Computed values

the aqueous equilibrium [VOF(OH)(H2O)3]⁺ ⇌ [VOF(OH)2] + 2 H2O + H⁺ by r2SCAN-D4/SMD//B3LYP-D4 with 12 explicit outer waters (remark: the same calculation in ωB97M-V/SMD missed its lab check; the method's mean absolute error on like measurements is 2.6 log units; a species often fell apart among outer waters) -> pKa at 25 °C -2.6
proton dissociation step [Fe(NH3)3(H2O)3]^3+ <=> [Fe(NH3)3(OH)(H2O)2]^2+ + H^+ in water by ωB97M-V/SMD//B3LYP-D4 with 12 explicit outer waters (remark: this method missed its lab check; the method's mean absolute error on like measurements is 1.6 log units) -> pKa at 25 °C 1.2, standard Gibbs energy of reaction at 25 °C 6.6 kJ/mol
dissociation of [Zn(C6H5O2)(H2O)4]⁺ into [Zn(C6H4O2)(H2O)4] and H⁺ in aqueous solution, ligand, in any protonation state: catecholate by ωB97M-V/SMD//B3LYP-D4 with 12 explicit outer waters (remark: this method missed its lab check; the method's mean absolute error on like measurements is 1.6 log units) -> pKa at 25 °C 7.9, standard Gibbs energy of reaction at 25 °C 44.8 kJ/mol
the aqueous equilibrium C3H5N2⁺ ⇌ C3H4N2 + H⁺, ligand, in any protonation state: imidazole by LC-ωPBE-D3(BJ)/SMD//B3LYP-D4 with no outer waters and a literature proton hydration energy (remark: the same calculation in ωB97M-V/SMD missed its lab check; the method's mean absolute error on like measurements is 3.8 log units) -> pKa at 25 °C 7.9
aqueous-phase deprotonation reaction [Co(C3H4N2)(H2O)5]²⁺ → [Co(C3H4N2)(OH)(H2O)4]⁺ + H⁺, ligand, in any protonation state: pyrazole by r2SCAN-D4/SMD//B3LYP-D4 with 12 explicit outer waters (remark: the same calculation in ωB97M-V/SMD missed its lab check; the method's mean absolute error on like measurements is 2.6 log units) -> pKa at 25 °C 5.1
[Ga(C6H5O7)(H2O)3] = [Ga(C6H5O7)(OH)(H2O)2]⁻ + H⁺ in aqueous solution, ligand, in any protonation state: citrate by r2SCAN-D4/SMD//B3LYP-D4 with 12 explicit outer waters (remark: the same calculation in ωB97M-V/SMD missed its lab check; the method's mean absolute error on like measurements is 2.6 log units) -> pKa at 25 °C 1.8
[Cu(C6H5N3)(H2O)2]⁺ = [Cu(C6H4N3)(H2O)] + H2O + H⁺ (aqueous), ligand, in any protonation state: benzotriazole by DLPNO-CCSD(T)/CBS//B3LYP-D4 plus ωB97M-V/SMD solvation with no outer waters and a literature proton hydration energy (remark: the same calculation in ωB97M-V/SMD missed its lab check; the method's mean absolute error on like measurements is 4.4 log units) -> pKa at 25 °C 3.3
the aqueous equilibrium [Fe(OH)2(H2O)4]⁺ ⇌ [Fe(OH)3(H2O)3] + H⁺ by PBE0-D3(BJ)/SMD//B3LYP-D4 with 12 explicit outer waters (remark: the same calculation in ωB97M-V/SMD missed its lab check; the method's mean absolute error on like measurements is 2.2 log units) -> pKa at 25 °C 5.9
dissociation of [CrF2(H2O)4]⁺ into [CrF2(OH)(H2O)3] and H⁺ in aqueous solution by ωB97M-V/SMD//B3LYP-D4 with no outer waters and a literature proton hydration energy (remark: this method missed its lab check; the method's mean absolute error on like measurements is 4.1 log units) -> pKa at 25 °C 3.2, standard Gibbs energy of reaction at 25 °C 18.5 kJ/mol
[Si(C6H6O7)(OH)2(H2O)] = [Si(C6H6O7)(OH)3]⁻ + H⁺ in aqueous solution, ligand, in any protonation state: citrate by PBE0-D3(BJ)/SMD//B3LYP-D4 with 12 explicit outer waters (remark: the same calculation in ωB97M-V/SMD missed its lab check; the method's mean absolute error on like measurements is 2.2 log units) -> pKa at 25 °C 4.6
C5H10NO2⁺ = C5H9NO2 + H⁺ in aqueous solution, ligand, in any protonation state: L-prolinate by PBE0-D3(BJ)/SMD//B3LYP-D4 with no outer waters and a literature proton hydration energy (remark: the same calculation in ωB97M-V/SMD missed its lab check; the method's mean absolute error on like measurements is 3.8 log units) -> pKa at 25 °C 2.7
dissociation of C10H15N2O8⁻ into H⁺ and C10H14N2O8²⁻ in water, ligand, in any protonation state: ethylenediaminetetraacetate by r2SCAN-D4/SMD//B3LYP-D4 with 12 explicit outer waters (remark: the method's mean absolute error on like measurements is 2.0 log units) -> pKa at 25 °C 3.4
[Ir(OH)3(H2O)3] = [Ir(OH)4(H2O)2]⁻ + H⁺ in aqueous solution by LC-ωPBE-D3(BJ)/SMD//B3LYP-D4 with no outer waters and a literature proton hydration energy (remark: the same calculation in ωB97M-V/SMD missed its lab check; the method's mean absolute error on like measurements is 4.1 log units) -> pKa at 25 °C 12.9
[YF2(H2O)6]⁺ = [YF2(OH)(H2O)4] + H2O + H⁺ (aqueous) by ωB97M-V/C-PCM//B3LYP-D4 with no outer waters and a literature proton hydration energy (remark: the same calculation in ωB97M-V/SMD missed its lab check) -> pKa at 25 °C 9.0
formation of neutral [Ag(NH2OH)(OH)] from [Ag(NH2OH)(H2O)3]⁺ in aqueous solution with release of H⁺ and 2 H2O, ligand, in any protonation state: hydroxylamine by DLPNO-CCSD(T)/CBS//B3LYP-D4 plus ωB97M-V/SMD solvation with no outer waters and a literature proton hydration energy (remark: the same calculation in ωB97M-V/SMD missed its lab check; the method's mean absolute error on like measurements is 4.4 log units) -> pKa at 25 °C 8.0
CH6N⁺ = CH5N + H⁺ in aqueous solution, ligand, in any protonation state: methylamine by PBE0-D3(BJ)/SMD//B3LYP-D4 with 12 explicit outer waters (remark: the method's mean absolute error on like measurements is 1.6 log units) -> pKa at 25 °C 8.9
aqueous equilibrium C2H5O7P2³⁻ ⇌ C2H4O7P2⁴⁻ + H⁺, ligand, in any protonation state: 1-hydroxyethane-1,1-diphosphonate by ωB97M-V/SMD//B3LYP-D4 with no outer waters and a literature proton hydration energy (remark: this method missed its lab check; the method's mean absolute error on like measurements is 3.0 log units) -> pKa at 25 °C 18.7, standard Gibbs energy of reaction at 25 °C 106.8 kJ/mol
the aqueous equilibrium [Zr(C3H2O4)(OH)2(H2O)3] ⇌ [Zr(C3H2O4)(OH)3(H2O)]⁻ + H2O + H⁺, ligand, in any protonation state: malonate by ωB97M-V/C-PCM//B3LYP-D4 with no outer waters and a literature proton hydration energy (remark: the same calculation in ωB97M-V/SMD missed its lab check) -> pKa at 25 °C 0.0
[Cu(C5H7O2)(H2O)] = [Cu(C5H7O2)(OH)]⁻ + H⁺ in aqueous solution, ligand, in any protonation state: acetylacetonate by ωB97M-V/SMD//B3LYP-D4 with 12 explicit outer waters plus a DLPNO-CCSD(T) correction found without them (remark: the same calculation in ωB97M-V/SMD missed its lab check; the method's mean absolute error on like measurements is 1.9 log units) -> pKa at 25 °C 8.9
[PtCl2(H2O)2] = [PtCl2(OH)(H2O)]⁻ + H⁺ in aqueous solution by LC-ωPBE-D3(BJ)/SMD//B3LYP-D4 with no outer waters and a literature proton hydration energy (remark: the same calculation in ωB97M-V/SMD missed its lab check; the method's mean absolute error on like measurements is 4.1 log units) -> pKa at 25 °C 6.3
dissociation of [RuO2(OH)(H2O)2]⁺ into [RuO(OH)4] and H⁺ in aqueous solution by r2SCAN-D4/SMD//B3LYP-D4 with no outer waters and a literature proton hydration energy (remark: the same calculation in ωB97M-V/SMD missed its lab check; the method's mean absolute error on like measurements is 4.0 log units; a closed shell was kept, though an open one is lower) -> pKa at 25 °C -11.3
dissociation of [In(OH)3(H2O)3] into [In(OH)4]⁻, H⁺ and 2 H2O in water by ωB97M-V/C-PCM//B3LYP-D4 with no outer waters and a literature proton hydration energy (remark: the same calculation in ωB97M-V/SMD missed its lab check) -> pKa at 25 °C 6.5
[Ta(C6H4O2)(OH)3(H2O)] = [TaO(C6H4O2)(OH)2(H2O)]⁻ + H⁺ in aqueous solution, ligand, in any protonation state: catecholate by ωB97M-V/SMD//B3LYP-D4 with no outer waters and a literature proton hydration energy (remark: this method missed its lab check; the method's mean absolute error on like measurements is 4.1 log units) -> pKa at 25 °C 3.9, standard Gibbs energy of reaction at 25 °C 22.4 kJ/mol
ionization of aqueous C2H4O3 to C2H3O3⁻ and H⁺, ligand, in any protonation state: glycolate by ωB97M-V/SMD//B3LYP-D4 with 12 explicit outer waters (remark: the method's mean absolute error on like measurements is 1.1 log units) -> pKa at 25 °C 3.2, standard Gibbs energy of reaction at 25 °C 18.2 kJ/mol
the aqueous equilibrium [Sb(C6H4O2)(OH)(H2O)] ⇌ [Sb(C6H4O2)(OH)2]⁻ + H⁺, ligand, in any protonation state: catecholate by ωB97M-V/SMD//B3LYP-D4 with 12 explicit outer waters plus a DLPNO-CCSD(T) correction found without them (remark: the same calculation in ωB97M-V/SMD missed its lab check; the method's mean absolute error on like measurements is 1.9 log units) -> pKa at 25 °C 6.9
the aqueous equilibrium [TiO(C2H5NO2)(H2O)4]²⁺ ⇌ [Ti(C2H5NO2)(OH)3(H2O)2]⁺ + H⁺, ligand, in any protonation state: glycinate by PBE0-D3(BJ)/SMD//B3LYP-D4 with no outer waters and a literature proton hydration energy (remark: the same calculation in ωB97M-V/SMD missed its lab check; the method's mean absolute error on like measurements is 4.1 log units) -> pKa at 25 °C -2.8
ionization of aqueous C4H6O6 to C4H5O6⁻ and H⁺, ligand, in any protonation state: L-tartrate by PBE0-D3(BJ)/SMD//B3LYP-D4 with no outer waters and a literature proton hydration energy (remark: the same calculation in ωB97M-V/SMD missed its lab check; the method's mean absolute error on like measurements is 3.8 log units) -> pKa at 25 °C 4.3
proton dissociation step [Rh(H2O)6]^3+ <=> [Rh(OH)(H2O)5]^2+ + H^+ in water by r2SCAN-D4/SMD//B3LYP-D4 with 12 explicit outer waters (remark: the same calculation in ωB97M-V/SMD missed its lab check; the method's mean absolute error on like measurements is 2.6 log units) -> pKa at 25 °C -1.4
aqueous equilibrium C3H12N2²⁺ ⇌ C3H11N2⁺ + H⁺, ligand, in any protonation state: 1,3-diaminopropane by r2SCAN-D4/SMD//B3LYP-D4 with no outer waters and a literature proton hydration energy (remark: the same calculation in ωB97M-V/SMD missed its lab check; the method's mean absolute error on like measurements is 3.4 log units) -> pKa at 25 °C 6.9
the aqueous equilibrium [VO(OH)2(H2O)2] ⇌ [VO(OH)3(H2O)]⁻ + H⁺ by r2SCAN-D4/SMD//B3LYP-D4 with 12 explicit outer waters (remark: the same calculation in ωB97M-V/SMD missed its lab check; the method's mean absolute error on like measurements is 2.6 log units) -> pKa at 25 °C 4.7
acid dissociation [WO2(C2H3O2)(OH)2(H2O)]⁻ ⇌ [WO2(C2H3O2)(OH)3]²⁻ + H⁺ in aqueous solution, ligand, in any protonation state: acetate by DLPNO-CCSD(T)/CBS//B3LYP-D4 plus ωB97M-V/SMD solvation with no outer waters and a literature proton hydration energy (remark: the same calculation in ωB97M-V/SMD missed its lab check; the method's mean absolute error on like measurements is 4.4 log units) -> pKa at 25 °C 12.9
acid dissociation [Zn(C2H7NO)(H2O)4]²⁺ ⇌ [Zn(C2H7NO)(OH)(H2O)]⁺ + 2 H2O + H⁺ in water, ligand, in any protonation state: ethanolamine by ωB97M-V/SMD//B3LYP-D4 with 12 explicit outer waters plus a DLPNO-CCSD(T) correction found without them (remark: the same calculation in ωB97M-V/SMD missed its lab check; the method's mean absolute error on like measurements is 1.9 log units) -> pKa at 25 °C 9.3